Calculated properties

substitutional P impurity at a lattice site 2.1 Å beneath the (111) surface of Cu by BEEF-vdW on rescaled rev-vdW-DF2 geometries (remark: the same calculation in rev-vdW-DF2 missed its lab check on pure metals) → substitution energy (P taken from gaseous PH3 minus 3/2 H2, Cu returned to solid Cu) 0.06 eV, segregation energy (from the like site 4.1 Å deep, negative if this site is favored) 0.02 eV
the aqueous oxidation of the Si-Si bond of SiH2(OH)-Si(SiH3)(GeH3)2 (a cluster model of SiGe) by peracetic acid, 3 further explicit waters, etchant at 1 mol/L, multistep oxidation by ωB97M-V/SMD//B3LYP-D4 (remark: this method missed its lab check) → electronic energy of the reactant complex relative to the separated reactants -42.3 kJ/mol, electronic energy of the first transition state relative to the separated reactants (Si-O forms and H transfer) 14.6 kJ/mol, electronic energy of the intermediate relative to the separated reactants (adduct) -4.2 kJ/mol, electronic energy of the second transition state relative to the separated reactants (Si-O forms, Si-Si breaks and O-O breaks) 8.9 kJ/mol, electronic energy of the product complex relative to the separated reactants -556.0 kJ/mol
Ru(0001), with a quarter layer of O in hcp hollows (2×2), C atom (bonded to 3 H and N; one of 10 alike) of intact adsorbed Ta(NMe2)5, coverage 0.99 per nm² by r2SCAN+rVV10 → shortest bond length C-H 1.09 Å, longest bond length C-H 1.10 Å, bond length C-N 1.46 Å, height above the adsorbate-free surface's top heavy atom 3.3 Å
cyclo-C(CH2CH3)(O)CHCHCHCH adsorption structure on Ir(211) by r2SCAN+rVV10//rev-vdW-DF2 (remark: the same calculation in rev-vdW-DF2 missed its lab check) → formation energy (against CH4(g), H2O(g) and H2(g)) 5.35 eV
freestanding (110)-oriented Hf0.5Zr0.5O2 thin film 8 cation layers thick, cut from the ferroelectric orthorhombic Pca2_1 phase, P ∥ c, alt. Hf/Zr planes, O swapped for 2 F on both sides, 1× per side per 37 Å² by HSE06 on r2SCAN+rVV10 geometries (remark: not checked against measurements) → surface energy (mean of both faces, relative to the crystal and free HF and H2O at 0 K) 0.25 J/m², energy relative to the bulk monoclinic (P21/c) phase and free HF and H2O at 0 K 140.1 meV per cation, energy of the crystal that it was cut from relative to the bulk monoclinic (P21/c) phase 67.1 meV per cation, energy change from the bare film (per O replaced by 2 F, taking up HF and giving off H2O, negative if favorable) -3.068 eV, magnitude of the difference between its faces' vacuum levels 0.01 eV, change in ionisation energy from the bare film (from the bulk band edge, mean of both faces) 2.29 eV
4H-silicon carbide, N interstitial defect, 4H polytype, charge +1, C1 but nearly Cs symmetry, local vibrational mode: the highest of 3, mainly a stretch of C-N by HSE06 at r2SCAN's lattice → harmonic wavenumber 1472 cm-1
clean β-Ga2O3(010), reaction Ga* + Hacac(g) → Ga(acac)* + H* (on O) at a top Ga atom (originally bonded to 3 O), 1.37 nm^2 surface supercell by ωB97M-V//r2SCAN+rVV10 (remark: not checked against measurements; the surface is metastable, as it has a lower form) → reaction energy of the ligand's uptake -3.40 eV
otherwise H-passivated Si(001)-2×1 surface with rebonded SB steps, reaction B(CH3)3(g) → B(CH3)2* + CH3* (dissociative adsorption) at two neighbouring rebonded atoms at a step's foot (bare Si and bare Si), periodic surface cell, 4.73 nm² by r2SCAN+rVV10 (remark: not checked against measurements) → adsorption energy before reaction (negative if bound) -0.61 eV, reaction energy (from the separated reactants to the product) -2.32 eV